When cubic CoSi2(110) covered by zinc-blende BN(110) is calculated with r²SCAN+rVV10 (remark: an idealized interface; this method failed its lab check), the inverse interface capacitance with relaxed ions is -1.3 m²/F and the added equivalent oxide thickness with relaxed ions is -0.4 Å.